{"compound": "Li6YLuSb4", "space_group": "C2/m", "method": "r²SCAN", "⟨d_NN⟩ (Sb site, 10-fold coordination) [Å]": 2.996}